Simulation summary

PBEsol gives Li2VNbO6 (Amm2) (on the lattice of Li2TaNbO6) (remark: doubtful) an electron effective mass of 5.90 m_e.
Stillinger-Weber (force field) gives orthorhombic ordered HgS$_{0.8}$Se$_{0.2}$ (No. 44) a volume of 25.7 Å³/atom.
LDA (VWN) gives rutile ZnF2 (P42/mnm) an electron effective mass of 0.42 m_e.
PBEsol predicts that tetragonal PtNiGe (No. 119) has a volume of 14.9 Å³/atom.
HSE06@PBE predicts that monoclinic GaAl$_{3}$B$_{2}$P$_{6}$ (No. 8) (-4.5% biaxial strain in (100), no Poisson relaxation) has a calculated E$_{g}$^dir of 1.295 eV.
LDA gives IrNiGeSi (Pm) an electronic DOS in a window of about ±0.2 eV centered on the Fermi energy of 0.347 states/eV per atom.
PET-OMAD-S (machine-learned potential) predicts that hexagonal InAlSe$_{3}$ (No. 194) has a bulk modulus B$_{0}$ of 66 GPa.
r²SCAN predicts that monoclinic Ga$_{2}$AlSb$_{3}$ (No. 12) ((001) plane strained biaxially by +2%) has an a-axis lattice constant of 6.105 Å, a length of lattice vector b of 5.813 Å, a unit-cell parameter c of 8.091 Å, a ρ of 6.187 g/cc, a mean nearest-neighbour distance of 2.907 Å and a shortest Sb–neighbor distance in the first coordination shell of 2.907 Å.